Crystal, Space group, Case, Functional, Result
L10 MnNi, P4/mmm, -, DFT (PBEsol), "density of electronic states g(E) within roughly 0.4 eV on either side of the Fermi level 0.795 states/eV per atom; DOS spin polarization near E_F -43.05 %; maximum local spin moment 3.419 μB; magnetocrystalline anisotropy energy (MAE, easy axis positive) -0.003 meV atom⁻¹; magneto-crystalline anisotropy energy (MAE) per volume (positive values favour an easy axis) -0.038 MJ/m³; orbital magnetic moment of the most magnetic element 0.011 μB"
Hf5Si3, P-31m, "Mo atom occupying a Hf lattice site (8-fold site), sublattice concentration 1/30", DFT-LDA, density of electronic states g(E) within roughly 0.4 eV on either side of the Fermi level 0.498 states/eV per atom
Mo2Se7TeTi2, Pm, -, rev-vdW-DF2, density of electronic states g(E) within roughly 0.4 eV on either side of the Fermi level 0.613 states/eV per atom
Se3SiTe3Y8, R-3m, "neutral Se-on-Te antisite, simulation box of 30 atoms", r2SCAN meta-GGA, density of electronic states g(E) within roughly 0.4 eV on either side of the Fermi level 0.434 states/eV per atom
InNi6Sb, P-6m2, -, HSE06 hybrid DFT, density of electronic states g(E) within roughly 0.4 eV on either side of the Fermi level 0.443 states/eV per atom
Nb5Si3, P63/mcm, -, r2SCAN-L, density of electronic states g(E) within roughly 0.4 eV on either side of the Fermi level 0.694 states/eV per atom
Al3Cu2Pt3, P4mm, -, HSE06 hybrid DFT, density of electronic states g(E) within roughly 0.4 eV on either side of the Fermi level 0.282 states/eV per atom
MnFe2Al, F-43m, -, rMS-RPBEl, density of electronic states g(E) within roughly 0.4 eV on either side of the Fermi level 1.123 states/eV per atom; DOS spin polarization near E_F 8.34 %; maximum local spin moment 3.092 μB
MoS6Se2Ta3, Imm2, -, rVV10, density of electronic states g(E) within roughly 0.4 eV on either side of the Fermi level 0.561 states/eV per atom
GaInN2Sc4, P-6m2, "Se atom occupying a N lattice site, sublattice concentration 1/8", DFT-LDA, density of electronic states g(E) within roughly 0.4 eV on either side of the Fermi level 0.512 states/eV per atom
PSb3Zn2, Cmc21, -, r2SCAN meta-GGA, density of electronic states g(E) within roughly 0.4 eV on either side of the Fermi level 0.167 states/eV per atom
GeMnNi, Pnma, -, r2SCAN meta-GGA, density of electronic states g(E) within roughly 0.4 eV on either side of the Fermi level 0.428 states/eV per atom; DOS spin polarization near E_F -14.55 %; maximum local spin moment 3.592 μB
pyrite-type O2Ru, -, -, optB86b-vdW+U, density of electronic states g(E) within roughly 0.4 eV on either side of the Fermi level 0.536 states/eV per atom
Mg2AuZn3, Fmmm, "neutral Mg vacancy (next to 4 Au, 2 Mg and 8 Zn), 36-atom cell", r2SCAN meta-GGA, density of electronic states g(E) within roughly 0.4 eV on either side of the Fermi level 0.282 states/eV per atom
SnVW, I4/mmm, "Ta atom occupying a vanadium lattice site, sublattice concentration 1/10", r2SCAN meta-GGA, density of electronic states g(E) within roughly 0.4 eV on either side of the Fermi level 0.756 states/eV per atom
CoFe2Mn4Ni3Pd2, I4mm, -, r2SCAN meta-GGA, density of electronic states g(E) within roughly 0.4 eV on either side of the Fermi level 0.481 states/eV per atom; DOS spin polarization near E_F -43.37 %; maximum local spin moment 3.993 μB; excess enthalpy over a mechanical mixture of P4mm Mn2FePdNi2 and P4mm Mn2FePdCo2 -14.21 meV atom⁻¹